Simulation summary

transition-state theory on HSE06-D3(BJ)//r2SCAN+rVV10 (no better than guessing on published processes) gives the initial uptake of bis(ethylcyclopentadienyl)ruthenium with no inhibitor on Si0.5Ge0.5(100), with OH on each dimer's Si and H on its Ge, on alternate sides of the row versus methylated amorphous SiO2 (a model of SiOCH), with 2.8 Si-CH3 and 1.4 OH per nm² (gas-phase precursor at a pressure of 10 Pa) (remark: r2SCAN+rVV10 missed its lab check on sticking probabilities; first steps on ideal surfaces, not a film's selectivity; one patch of a glass that a learned potential made; the slab may have a lower form; this approach missed its lab check on selectivity; uptake on SiOCH may be too high; uptake on hydroxylated SiGe may be too high) a log10 uptake-rate ratio, hydroxylated SiGe vs. SiOCH, at 250 °C of 1.4 and a log10 uptake-rate ratio, hydroxylated SiGe vs. SiOCH, at 350 °C of 0.5.